Bi2Se [P-3m1], start: HSE06
functional: G0W0 from HSE06 with spin-orbit coupling
margin of the class by G0W0: 0.16 eV

AgSbSe [P21/c], start: HSE06
functional: G0W0 from HSE06 with spin-orbit coupling
margin of the class by G0W0: 0.16 eV
inversion energy by G0W0 (negative if inverted): -0.30 eV